When Hf2Nb3C2N3 (R3m, No. 160) (P = 6 GPa) is calculated with DFT (r2SCAN), the volume is 11 A^3/atom.
We ran PET-OMat-S (machine-learned potential) on Mg2ZnO3 (P-3m1, No. 164) (-2% isotropic strain within the (0001) plane) and found that its volume is 10 A^3/atom.